DFT results

[MACE-MPA-0+D3(BJ) (machine-learned potential)] Ca2AsPS6 [No. 146], ε_biax = -1% in the (0001) plane: strain energy per atom = 1.228 meV atom⁻¹, avg. in-plane stress (+ = tension) = -0.870 GPa